DFT results

- Cu2GeS2Se (space group Imm2), -1% biaxial strain in the (001) plane: r²SCAN longest distance from Ge to its first shell of neighbours 2.457 Å, strain normal to the (001) plane 1.189 %